Simulation summary

A neutral aluminum monovacancy (V(Al)) (site 3 of 3) in monoclinic GaAlO3 [No. 8] (30-atom supercell, referenced to the pure elements) was studied in r²SCAN+D4, where its formation energy equals 12.46 eV.
Within HSE06, neutral platinum on the scandium site (Pt(Sc)) (15-fold site) in orthorhombic Sc3PtC [No. 74] (30-atom supercell, referenced to the pure elements) (remark: doubtful: it includes the strain energy of another functional's geometry) is found to have a formation energy of 0.01 eV.
Within PET-OMat-S (machine-learned potential), a neutral gallium monovacancy (V(Ga)) in cubic LaScGa2 [No. 225] (32-atom supercell, referenced to the pure elements) is found to have a formation energy of 1.35 eV.
Within r²SCAN+rVV10, a neutral selenium monovacancy (V(Se)) (site 3 of 3) in hexagonal TaWSe3Te [No. 187] (36-atom supercell, referenced to the pure elements) is found to have a formation energy of 3.88 eV.
Within HSE06, a neutral Se vacancy in KAg2SbSe4 [I-42m] (32-atom cell, from the pure elements) (remark: doubtful: it includes the strain energy of another functional's geometry) is found to have a formation energy of 0.43 eV.
A neutral fluorine monovacancy (V(F)) in trigonal Ag6Mo2O7F3Cl [No. 156] (38-atom supercell, referenced to the pure elements) was studied in PBEsol, where its formation energy equals 4.12 eV.
Within PET-OMat-S (machine-learned potential), neutral carbon on the silicon site (C(Si)) (site 5 of 12) in rhombohedral Si6C [No. 160] (42-atom supercell, Si-rich conditions) is found to have a formation energy of -1.51 eV.
Within HSE06, neutral iridium on the zirconium site (Ir(Zr)) in tetragonal ZrIr5P [No. 123] (28-atom supercell, referenced to the pure elements) (remark: doubtful: it includes the strain energy of another functional's geometry) is found to have a formation energy of 5.07 eV.
Within PBEsol, a neutral platinum monovacancy (V(Pt)) (next to 5 Pt, 4 Sc and 3 Si) in triclinic Sc3Pt7Si4 [No. 2] (28-atom supercell, referenced to the pure elements) is found to have a formation energy of 2.17 eV.
Within HSE06, neutral gallium on the gold site (Ga(Au)) (site 2 of 4) in trigonal Au4Ga3Sn3 [No. 156] (40-atom supercell, referenced to the pure elements) (remark: doubtful: it includes the strain energy of another functional's geometry) is found to have a formation energy of 0.64 eV.
Within HSE06, a neutral hafnium monovacancy (V(Hf)) (next to 8 Fe) in tetragonal Hf3Fe2Ni [No. 123] (24-atom supercell, referenced to the pure elements) (remark: doubtful: it includes the strain energy of another functional's geometry) is found to have a formation energy of 3.79 eV.
Within HSE06, a neutral silicon monovacancy (V(Si)) (next to 2 Si and 2 Sn) in triclinic Sn5Ge3Si4 [No. 1] (24-atom supercell, referenced to the pure elements) (remark: doubtful: it includes the strain energy of another functional's geometry) is found to have a formation energy of 2.09 eV.
A neutral gold monovacancy (V(Au)) (8-fold site) in tetragonal MgAu6 [No. 123] (28-atom supercell, Mg-rich conditions) was studied in MS1 (remark: doubtful: it includes the strain energy of another functional's geometry), where its formation energy equals 0.75 eV.
Within LDA, a neutral Ag vacancy in NiAgIn4 [P4/mmm] (24-atom cell, from the pure elements) (remark: doubtful: it includes the strain energy of another functional's geometry) is found to have a formation energy of 0.73 eV.
A neutral Zn interstitial in Zr8ZnN4 [P-1] (26-atom cell, from the pure elements) was studied in MS-B86bl (remark: doubtful: it includes the strain energy of another functional's geometry), where its formation energy equals 1.26 eV.
Within LDA, a neutral Si vacancy (site 10 of 12) in GeSi3 [Pm] (32-atom cell, Ge-rich) (remark: doubtful: it includes the strain energy of another functional's geometry) is found to have a formation energy of 2.92 eV.
A neutral Zr-on-Sb antisite in Sc3ZrSb2 [P-4m2] (24-atom cell, from the pure elements) was studied in MACE-MPA-0 (machine-learned potential), where its formation energy equals 3.63 eV.
Within HSE06, a neutral oxygen monovacancy (V(O)) (6-fold site) in rhombohedral KBO2 [No. 167] (48-atom supercell, referenced to the pure elements) is found to have a formation energy of 6.41 eV.
A neutral lead monovacancy (V(Pb)) (site 1 of 3) in orthorhombic Pb5Sn3Te8 [No. 65] (32-atom supercell, referenced to the pure elements) was studied in r2SCAN, where its formation energy equals 1.89 eV.
Within r²SCAN+rVV10, a neutral Si vacancy in Ti3Ni4Ge2Si2 [C2/m] (33-atom cell, from the pure elements) is found to have a formation energy of 3.30 eV.
Within PBEsol, a neutral Ir vacancy (site 1 of 3) in V2Ru3Ir3 [Pm] (32-atom cell, from the pure elements) is found to have a formation energy of 3.23 eV.
Within PBEsol, neutral aluminum on the phosphorus site (Al(P)) in hexagonal SrAl2P2 [No. 194] (40-atom supercell, referenced to the pure elements) is found to have a formation energy of 3.43 eV.
Within TM, a neutral aluminum self-interstitial (Al(i)) in rhombohedral InGa2AlO6 [No. 148] (40-atom supercell, referenced to the pure elements) (remark: doubtful: it includes the strain energy of another functional's geometry) is found to have a formation energy of 0.87 eV.
A neutral selenium monovacancy (V(Se)) (next to 3 Cr and 1 Zn) in rhombohedral Zn2Cr3GaSe8 [No. 166] (28-atom supercell, referenced to the pure elements) was studied in HSE06 (remark: not the ground state; doubtful: it includes the strain energy of another functional's geometry), where its formation energy equals 2.75 eV.